Q: What does r2SCAN+U give for Mo2NiBaO8 (R-3) (T/K = 300)?
A: The upper cut-off frequency enclosing 50% of the integrated spectral thermal conductivity κ(ω) for 100 nm grains is 56 cm^-1 and the upper cut-off frequency enclosing 90% of the integrated spectral thermal conductivity κ(ω) for 100 nm grains is 296 cm^-1.